DFT results

With TASK on r²SCAN geometries, we obtain for GaSb (F-43m) with Te on 3.12% of the Sb sites (5.5×10²⁰ cm⁻³) (periodic array of neutral dopants, at the undoped r2SCAN+rVV10 lattice, no spin-orbit coupling) (remark: not checked against measurements) a number of free electrons per dopant atom of 1.
With HISS, we obtain for near-interfacial V_O defect containing 2 added H atoms, a-La2O3 on a-SiO2 (within non-crystalline SiO2, 1.6 Å from interface no. 1) (remark: one site in one model; shallow levels aren't counted; the passivant doesn't stay bonded at the defect; the defect moves or rebonds away from this site; its depth differs with its charge) a stable charge state at the VBM of amorphous La2O3 of 4 e and a stable charge q with the Fermi energy at the amorphous La2O3 conduction-band edge of 0.00 e.
Calculations on germanium diffusing by the vacancy mechanism in iridium dioxide (IrO2) (P42/mnm, No. 136) (on the Ir sublattice, in a pair with one Ir vacancy) with r²SCAN (remark: not checked against measurements; activation energies built on it missed their lab check) yield an E_m along [1-10] of 4.89 eV, an upper-bound activation energy for migration in three dimensions of 4.90 eV and a highest transition-state energy among the impurity hops, referenced to the ground-state impurity–vacancy complex of 3.37 eV.
Calculations on the reaction O-H* + Cu(dmap)2 → O-Cu(dmap)* + Hdmap (first ligand exchange; dmap = 1-dimethylamino-2-propoxo) on hydroxylated monoclinic HfO2(-111), with 2.3 terminal OH and 2.3 bridging OH per nm² (1.31 nm² cell) with r²SCAN+rVV10 yield a zero-point vibrational contribution to the activation energy out of the adsorbed precursor state of -0.10 eV, a ΔZPE of the transition state relative to the separated reactants of -0.13 eV, a ZPE correction to the adsorption energy of the unreacted adsorbed state of -0.03 eV and a change in zero-point energy from the separated reactants to the separated products of 0.01 eV.